Simulation summary

r²SCAN predicts that monoclinic NbNi3Si2 (C2/m, no. 12) has a states at the Fermi level of 0.66 per eV per atom.